First-principles data

With r2SCAN meta-GGA, we obtain for the (104) tetragonal Mn3Co4Al surface (I4/mmm) a work function of 4.26 eV.
With r2SCAN+rVV10, we obtain for HgCd3Te4 (P-43m) a lattice thermal conductivity in its best direction at 300 K by the Boltzmann equation in r2SCAN of 1.25 W/(m K).
Calculations on the (110) cubic Sm4RhIn surface (F-43m) with r2SCAN meta-GGA yield a surface energy of 1.11 J/m2.
Calculations on FeTa3S6 (P6322) with r2SCAN meta-GGA yield a volume of 17.8 Å³/atom.
Calculations on cubic La4ZnTe3 (Pm-3m) with r2SCAN+rVV10 yield a density of 6.29 g/cm³, an energy above competing phases of 34 meV/atom, a cohesive energy of 4.69 eV/atom and a states at Fermi level of 0.59 per eV per atom.
Calculations on orthorhombic TcAl3 (Immm) (gap: HSE06, wavelength: 365, period: 100, width: 30, height: 200) with Meep, on r2SCAN+rVV10 yield a wire-grid transmittance at 365 nm of 52 %.
With Boltzmann equation in r2SCAN, we obtain for monoclinic SrAl4O7 (C2/c) a share of the lattice thermal conductivity that is tunnelling between modes at 300 K by the Boltzmann equation in r2SCAN of 6.68 %, a ratio of the best direction's lattice thermal conductivity to the worst's at 300 K by the Boltzmann equation in r2SCAN of 1.57, a lattice thermal conductivity in its worst direction at 300 K by the Boltzmann equation in r2SCAN of 6.99 W/(m K), a mean width of the phonons, as a share of their frequency, in r2SCAN at 300 K of 1.1 % and a mean lattice thermal conductivity at 300 K by the Boltzmann equation in r2SCAN of 8.36 W/(m K).
Calculations on monoclinic La4GeSbTe2 (P2/m) with r2SCAN+rVV10 yield a net moment of 0.00 μB/atom.
Calculations on Zn4Al (R-3m) with r2SCAN meta-GGA yield a calculated band gap of 0.00 eV.
With DFT (PBEsol), we obtain for the (110) orthorhombic LiY6Ni2 surface (Immm) (no spin) a work function of 3.05 eV.
Calculations on the (02-1) triclinic YMoN2 surface (P-1) with r2SCAN meta-GGA yield a work function of 2.33 eV.
Calculations on rhombohedral TbNi6Ge4 (R-3m) with r2SCAN meta-GGA yield a shear modulus of 38 GPa and a Young's modulus of 106 GPa.
With r2SCAN meta-GGA, we obtain for rhombohedral Ta3W5 (R-3m) an energy of formation of -0.10 eV/atom.
With Boltzmann equation in r2SCAN+U, we obtain for monoclinic Cd2Mn3O8 (C2/m) a share of the lattice thermal conductivity that is tunnelling between modes at 300 K by the Boltzmann equation in r2SCAN+U of 3.00 % and a mean width of the phonons, as a share of their frequency, at 300 K by the Boltzmann equation in r2SCAN+U of 1.10 %.
With HSE06 with spin-orbit coupling where it matters, at 300 K, we obtain for tetragonal CdZnSi2P4 (I-4) a density-of-states mass of the holes in HSE06 of 0.76 mₑ.
With OFR2, we obtain for rhombohedral Fe5Co2 (R-3m) a largest atomic moment of 2.78 μB, a magnetisation of 2.44 T, a size of the spin polarisation at Fermi level of 15 % and a lead of parallel spins over the best other order of 136 meV per magnetic atom.